Calculated properties

orthorhombic CsO (#64)
functional: r2SCAN+D3(BJ)-ATM
relative permittivity ε_r (electronic contribution, averaged over directions): 3.052
mean long-wavelength refractive index: 1.747

monoclinic BaSr3Sn2S8 (#5)
functional: DFT (PBEsol)
relative permittivity ε_r (electronic contribution, averaged over directions): 5.361
mean long-wavelength refractive index: 2.315

LaAu2InO4 (P-3m1)
functional: DFT (PBEsol)
remark: doubtful
relative permittivity ε_r (electronic contribution, averaged over directions): 6.116
mean long-wavelength refractive index: 2.473

FrRbKNaOBr2 (Imm2)
functional: DFT (PBEsol)
relative permittivity ε_r (electronic contribution, averaged over directions): 3.091
mean long-wavelength refractive index: 1.758

tetragonal FrRb2TaO4 (#121), +2% equibiaxial strain in (001), other strain components zero
functional: r2SCAN meta-GGA
relative permittivity ε_r (electronic contribution, averaged over directions): 2.656
mean long-wavelength refractive index: 1.630
birefringence (n_e − n_o): 0.003

monoclinic LaYTa2O8 (#3), biaxially strained by +2.4% in the (001) plane
functional: r2SCAN+D3(BJ)
relative permittivity ε_r (electronic contribution, averaged over directions): 4.290
mean long-wavelength refractive index: 2.071

RbNaBe2P2 (P4mm)
functional: r2SCAN meta-GGA
remark: doubtful
relative permittivity ε_r (electronic contribution, averaged over directions): 6.662
mean long-wavelength refractive index: 2.581

monoclinic MgBiAsO4 (#8)
functional: DFT-LDA
relative permittivity ε_r (electronic contribution, averaged over directions): 4.705
mean long-wavelength refractive index: 2.169

rhombohedral CsKScInCl6 (#146)
functional: r2SCAN meta-GGA
relative permittivity ε_r (electronic contribution, averaged over directions): 3.149
mean long-wavelength refractive index: 1.774
birefringence (n_e − n_o): -0.027

tetragonal Al4As3Sb (#115)
functional: DFT (PBEsol)
remark: doubtful
relative permittivity ε_r (electronic contribution, averaged over directions): 10.28
Tr(κ_L)/3 at room temperature: 33.97 W/m-K
lattice thermal conductivity κ_⊥ (normal to c) at room temperature: 38.04 W/m-K
κ_ph ∥ c at room temperature: 25.84 W/m-K
Tr(κ_L)/3 at room temperature with zero isotopic mass variance: 34.29 W/m-K
mean long-wavelength refractive index: 3.205

CsKLi2ZrSe4 (P2)
functional: r2SCAN+D3(BJ)-ATM
relative permittivity ε_r (electronic contribution, averaged over directions): 3.779
mean long-wavelength refractive index: 1.944

PbS (P21/m), at 3 GPa
functional: DFT (PBEsol)
remark: doubtful
relative permittivity ε_r (electronic contribution, averaged over directions): 14.03
mean long-wavelength refractive index: 3.745
experiment: PbS (Fm-3m) at ambient pressure: refractive index = 4.1 (bulk); PbS (phase not stated) at ambient pressure: electronic permittivity = 17.2 (optical frequency)

Cs2S2O5 (P1)
functional: r2SCAN meta-GGA
relative permittivity ε_r (electronic contribution, averaged over directions): 2.352
mean long-wavelength refractive index: 1.534

monoclinic K2RbSc3Te6 (#8)
functional: r2SCAN meta-GGA
relative permittivity ε_r (electronic contribution, averaged over directions): 6.953
mean long-wavelength refractive index: 2.637

trigonal KAgSiF6 (#149)
functional: DFT (PBEsol)
relative permittivity ε_r (electronic contribution, averaged over directions): 2.016
mean long-wavelength refractive index: 1.420
birefringence (n_e − n_o): -0.059

monoclinic CaZrGeO5 (#15), +1.6% equibiaxial strain in (001), other strain components zero
functional: r2SCAN meta-GGA
relative permittivity ε_r (electronic contribution, averaged over directions): 3.600
mean long-wavelength refractive index: 1.897

B3 BeS
functional: DFT (PBEsol)
relative permittivity ε_r (electronic contribution, averaged over directions): 5.393
mean long-wavelength refractive index: 2.322
birefringence (n_e − n_o): 0.000

triclinic Ag2CdZn3Al2S8 (#1)
functional: r2SCAN meta-GGA
relative permittivity ε_r (electronic contribution, averaged over directions): 5.334
mean long-wavelength refractive index: 2.310

Cs2LiGaCl6 (Fm-3m), at 1 GPa
functional: AM05
relative permittivity ε_r (electronic contribution, averaged over directions): 3.257
mean long-wavelength refractive index: 1.805
birefringence (n_e − n_o): 0.000

monoclinic LiNb3O8 (#8)
functional: DFT (PBEsol)
relative permittivity ε_r (electronic contribution, averaged over directions): 4.953
mean long-wavelength refractive index: 2.225

rhombohedral GaAl2BP4 (#160), biaxially strained by +2.4% in the (0001) plane
functional: r2SCAN meta-GGA
remark: doubtful
relative permittivity ε_r (electronic contribution, averaged over directions): 8.829
mean long-wavelength refractive index: 2.971

orthorhombic CaZn3SeTeS2 (#25)
functional: DFT (PBEsol)
remark: doubtful
relative permittivity ε_r (electronic contribution, averaged over directions): 6.408
mean long-wavelength refractive index: 2.531

tetragonal MgZnCuInS4 (#82)
functional: r2SCAN meta-GGA
relative permittivity ε_r (electronic contribution, averaged over directions): 5.954
mean long-wavelength refractive index: 2.440

K3ScBr6 (C2/m)
functional: r2SCAN+D3(BJ)-ATM
relative permittivity ε_r (electronic contribution, averaged over directions): 2.816
mean long-wavelength refractive index: 1.678

TiGeO4 (I41/a)
functional: DFT (PBEsol)
relative permittivity ε_r (electronic contribution, averaged over directions): 6.566
mean long-wavelength refractive index: 2.562
birefringence (n_e − n_o): -0.113

rhombohedral SrCaMgN6C6O6 (#146)
functional: r2SCAN+D3(BJ)-ATM
relative permittivity ε_r (electronic contribution, averaged over directions): 3.294
mean long-wavelength refractive index: 1.815
birefringence (n_e − n_o): -0.309

trigonal As2O3 (#159), at 2.5 gigapascals
functional: r2SCAN+D3(BJ)
relative permittivity ε_r (electronic contribution, averaged over directions): 4.456
mean long-wavelength refractive index: 2.111
birefringence (n_e − n_o): 0.260
experiment: As2O3 (claudetite, P21/c) at ambient pressure: size of the birefringence = 0.14 (greatest minus least index); As2O3 (phase not stated) at ambient pressure: refractive index = 1.755 (at 589 nm, cation coordination 3, mean if anisotropic)

Ti2N2O (I4/mmm)
functional: DFT (PBEsol)
remark: doubtful
relative permittivity ε_r (electronic contribution, averaged over directions): 9.440
κ_ph ∥ c at room temperature: 21.60 W/m-K
mean long-wavelength refractive index: 3.072

monoclinic Cd3PBrI2 (#6), -1.5% [010] uniaxial strain
functional: DFT (PBEsol)
remark: doubtful
relative permittivity ε_r (electronic contribution, averaged over directions): 5.538
mean long-wavelength refractive index: 2.353

hexagonal NaIrTe2 (#194)
functional: DFT (PBEsol)
remark: doubtful
relative permittivity ε_r (electronic contribution, averaged over directions): 16.25
mean long-wavelength refractive index: 4.031

SnC (P42/mnm), +1% uniaxial strain along [001], other dimensions held
functional: DFT (PBEsol)
remark: doubtful
relative permittivity ε_r (electronic contribution, averaged over directions): 9.694
mean long-wavelength refractive index: 3.114

monoclinic Ba2SiS2Se2 (#11)
functional: DFT (PBEsol)
relative permittivity ε_r (electronic contribution, averaged over directions): 5.468
mean long-wavelength refractive index: 2.338